Crystal & Symmetry & System & Functional & Remark & Result \\
\hline
TiTaC2 & Pmmn & +3% shear strain between [001] and [100] & DFT (PBEsol) & without LO-TO splitting & ω$_{max}$(Γ) 701 1/cm \\
HfZrTiGeO8 & I-4 & - & DFT (PBE) & - & calculated E$_{g}$^dir 3.436 eV \\
CuAu-ordered Ga2PAs & P-4m2 & -3% biaxial strain in the (001) plane & DFT (r2SCAN) & - & lowest ω$_{opt}$(Γ) (< 0 if imaginary) 89.39 1/cm \\
Pb4ZrO6 & R-3c & - & SevenNet-l3i5 (machine-learned potential) & without LO-TO splitting & ω$_{max}$(Γ) 557 1/cm \\
gallium selenide (GaSe) & - & atomically thin sheet, +3% in-plane uniaxial strain perpendicular to the shortest lattice vector, other dimensions fixed & MACE-MPA-0 (machine-learned potential) & - & strain energy 5.905 meV/atom; uniaxial stress (tension positive) 1.942 N/m \\
tantalum niobium antimonide (Ta$_{5}$NbSb$_{2}$) & P$\bar{4}$m2 & +2% (001) biaxial strain, out-of-plane dimension fixed & DFT (r2SCAN) & - & mean nearest-neighbor separation 2.738 Å; min. Sb–1NN distance 2.959 Å; longest Sb bond length in the first coordination shell 3.008 Å \\
ruthenium cobalt nickel silicide (RuCoNi$_{2}$Si$_{8}$) & P2/m & biaxial ε$_{∥}$ = -1.2%, (001) plane & PET-OMat-S (machine-learned potential) & - & average volume per atom 13.6 Å³/atom \\
Ga5Sb4Bi & R3m & - & PBE+D3(BJ) & doubtful: it includes the strain energy of another functional's geometry & E$_{f}$ -0.06 eV/atom \\